SrCaCu<sub>2</sub>F<sub>8</sub> (I422, No. 97) | DFT (r2SCAN) | largest spin moment on one atom 0.755 μB
CuFeBr<sub>2</sub>I<sub>2</sub> (C2, No. 5) | HISS | largest spin moment on one atom 4.012 μB
Mg2MnSe3 (Imm2) | hybrid DFT (HSE06) | largest spin moment on one atom 4.475 μB
β-oxygen, at a pressure of 1.5 GPa | r²SCAN+D3(BJ)+SOC | largest spin moment on one atom 0.832 μB | largest orbital moment on one atom, in size 0.000 μB
BaCaMnZn<sub>2</sub>As<sub>2</sub>O<sub>2</sub> (I4mm, No. 107) | hybrid DFT (HSE06) (remark: doubtful: the k-mesh, or the interpolation on it, may be too coarse) | largest spin moment on one atom 4.435 μB
HgMn<sub>3</sub>Se<sub>3</sub>Te (P3m1, No. 156), in the ferromagnetic phase | DFT-PBEsol | largest spin moment on one atom 4.404 μB
C<sub>30</sub>H<sub>15</sub>IN<sub>9</sub> (P1, No. 1) | HSE06+D3(BJ) | largest spin moment on one atom 0.092 μB
thallium cobalt trichloride (P6<sub>3</sub>/mmc, No. 194), 90-degree spiral spin configuration | hybrid DFT (HSE06) | largest spin moment on one atom 2.624 μB